With HSE06, we obtain for RbBaYCl6 [P-31c] a computed bandgap of 6.65 eV. Calculations on K3LaCe2S6 [C2/m] with HSE06 yield a computed bandgap of 2.98 eV.